reaction cyclo[C(CCH)CCHCHCHCH]* → cyclo[C(C)CCHCHCHCH]* + CH* on Mo(110) precovered with 10.7 O per nm², 1.12 nm² of surface per periodic cell by harmonic transition-state theory on RPBE//rev-vdW-DF2 (remark: the layer has a lower arrangement that the search missed; the barrier may be too high, as the path starts above the reactants' lowest state; the layer rearranges into a higher form than its reference, and a lower one may exist) -> base-10 logarithm of the per-site reverse rate constant in s⁻¹ at 300 °C and unit coverages -1.2